DFT results

## NbP (I41md), (110) surface, 10.6 Å film
PBE results
mean distance to the nearest neighbour: 2.489 Å
distance between the film's outermost nuclei: 9.563 Å
shortest distance between two atoms: 2.388 Å

## orthorhombic Au2O3 (Fdd2)
PBE results
remark: doubtful: it includes the strain energy of another functional's geometry
formation energy: -0.04 eV/atom
measured: formation enthalpy = -13 kJ/mol, or -0.0269 eV/atom

## cubic Ti4CN3 (Pm-3m)
PET-OMAD-S (machine-learned potential) results
bulk modulus: 280 GPa

## monoclinic TaMoS4 (C2/m), two-dimensional crystal, 2-layer-thick film
LDA results
density of states within about 0.2 eV of the Fermi level: 0.453 states/eV per atom